DFT results

Compound  Case  Theory  Remark  Work function change upon coating [eV]
bare Ir(111)  ordered monolayer of the thiol C11H25NS (R-SH → RS* + ½ H2, R = 11-aminoundecyl), 3.93 molecules per nm², 1 per cell  rev-vdW-DF2  this kind of calculation missed its lab check; such changes were mostly too negative  -2.93